First-principles data

[PBEsol on r²SCAN geometries] orthorhombic Hf0.5Zr0.5O2 between W(001) electrodes with 6.0 more O per nm², Al on Zr's site (3.1 Å into the orthorhombic Hf0.5Zr0.5O2 from the electrode's outer plane that the polarization points towards; nearest its centre are Al at 0.0 Å, O at 1.8 Å and O at 1.8 Å) in a stack (remark: atoms' shifts narrowly missed their lab check; one small model of the interface; the stack has a lower, rebuilt form): change in Zr 3d binding energy on introducing the defect (initial-state model, single atom, higher in value of 2 kinds of site 3.5 Å from the defect centre) = 0.23 eV, initial-state contribution to the defect-induced Zr 3d binding-energy shift of an atom 3.6 Å from the defect's center = 0.14 eV, initial-state contribution to the defect-induced Hf 4f binding-energy shift of an atom 3.6 Å from the defect's center = 0.12 eV
[PBEsol on HSE06 geometries] amorphous SiO2 with an orthorhombic Hf0.5Zr0.5O2(100) overlayer, O vacancy (charge 0; 1.8 Å into the orthorhombic Hf0.5Zr0.5O2 from the interface; nearest its centre are Zr at 1.8 Å, Hf at 2.0 Å and Zr at 2.2 Å) in a stack (remark: atoms' shifts narrowly missed their lab check; one small model of the interface; the alloy is an ordered stand-in): initial-state contribution to the defect-induced Zr 3d binding-energy shift of an atom 1.8 Å from the defect's center = -0.15 eV, initial-state contribution to the defect-induced Hf 4f binding-energy shift of an atom 2.0 Å from the defect's center = -0.05 eV, initial-state contribution to the defect-induced Zr 3d binding-energy shift of an atom 2.2 Å from the defect's center = -0.44 eV, defect-induced O 1s core-level binding energy shift (initial-state approximation, single atom at 2.4 Å from the defect centre, lower-valued of 2 groups there) = 0.16 eV, change in O 1s binding energy on introducing the defect (initial-state model, single atom, higher in value of 2 kinds of site 2.4 Å from the defect centre) = 0.32 eV, initial-state contribution to the defect-induced O 1s binding-energy shift of an atom 2.5 Å from the defect's center = 0.14 eV
[PBEsol on HSE06 geometries] non-crystalline ZrO2 layer over a non-crystalline Al2O3 underlayer, O vacancy (charge +1; spin moment 1 μB; 1.7 Å into the amorphous ZrO2 from the interface; nearest its centre are O at 1.4 Å, Al at 1.6 Å and O at 1.7 Å) in a stack (remark: atoms' shifts narrowly missed their lab check; one small model of the interface; includes a wider rearrangement of the stack; the carrier is trapped on other atoms nearby): defect-induced Zr 3d core-level binding energy shift (initial-state approximation, single atom at 3.5 Å from the defect centre, lower-valued of 2 groups there) = -0.27 eV, change in Zr 3d binding energy on introducing the defect (initial-state model, single atom, higher in value of 2 kinds of site 3.5 Å from the defect centre) = 0.88 eV, initial-state contribution to the defect-induced O 1s binding-energy shift of an atom 3.6 Å from the defect's center = 0.35 eV, initial-state contribution to the defect-induced O 1s binding-energy shift of an atom 3.7 Å from the defect's center = 0.16 eV, initial-state contribution to the defect-induced Al 2p binding-energy shift of an atom 3.7 Å from the defect's center = 0.03 eV
[PBEsol on r²SCAN geometries] TiN(001)/m-ZrO2(010)/TiN(001) (+5.5 O/nm²), La on Zr's site (2.8 Å into the monoclinic ZrO2(010) from the electrode's outer plane; nearest its centre are La at 0.0 Å, O at 2.2 Å and O at 2.3 Å) in a stack (remark: atoms' shifts narrowly missed their lab check; one small model of the interface; includes a wider rearrangement of the stack): initial-state contribution to the defect-induced Zr 3d binding-energy shift ΔEB, averaged over 2 atoms 3.5 Å from the defect center (algebraically higher of 2 distinct shifts at that distance) = -0.19 eV, initial-state contribution to the defect-induced O 1s binding-energy shift of an atom 3.5 Å from the defect's center = -0.09 eV, initial-state contribution to the defect-induced Ti 2p binding-energy shift of an atom 3.5 Å from the defect's center = -0.07 eV